Simulation summary

1. TaW2Nb (Immm): PET-OMat-S (machine-learned potential) mean atomic volume 17.1 Å^3/atom
2. W3NbC4 (Amm2): DFT-HSE06 average DOS within approximately ±0.2 eV of the Fermi level 0.309 states/eV per atom
3. Ba3Ga3Ge2SbO14 (P321): DFT-r2SCAN lowest optical-branch frequency at the BZ center (negative for an imaginary mode) 76.77 1/cm
4. HfZr2VN4 (Pmmm): DFT-PBEsol (remark: without LO-TO splitting) ω_max(Γ) 589 1/cm
5. PtNi2Zn (I-4m2): DFT-HSE06 average DOS within approximately ±0.2 eV of the Fermi level 0.270 states/eV per atom, spin polarization P close to the Fermi level -28.60 %, largest single-site spin moment (m_max) 1.113 Bohr magnetons
6. ScTiFe2Re2 (Imm2): DFT (LDA) computed E_gap 0.00 eV
7. Pt2Al (I4/mmm): BLYP average DOS within approximately ±0.2 eV of the Fermi level 0.374 states/eV per atom, ⟨v_F⟩ 8.054 10⁵ m/s
8. MgCd2HgSe4 (I-42m), (001) in-plane biaxial strain of +2.4%: OFR2 computed E_gap 0.73 eV
9. SrAgO2 (P4/mmm): DFT-r2SCAN average DOS within approximately ±0.2 eV of the Fermi level 0.151 states/eV per atom, ⟨v_F⟩ 8.482 10⁵ m/s, modulus of rigidity (Hill average) 52.38 GPa, polycrystalline Young's modulus (Hill) 134.9 GPa, single-crystal elastic constant C11 273.0 GPa, single-crystal elastic constant C12 118.4 GPa
10. InLiSn (F-43m): OFR2 formation energy from the elements -0.14 eV atom⁻¹
11. SnBi3 (Pmm2): MACE-MPA-0 (machine-learned potential) (remark: doubtful: it relaxed to a cell whose proportions differ from the given one's by over 8%; without LO-TO splitting) ω_max(Γ) 85 1/cm
12. Nb2V3Fe (R-3m), (0001) in-plane biaxial strain of +3%: DFT-HSE06 (remark: without LO-TO splitting) ω_max(Γ) 405 1/cm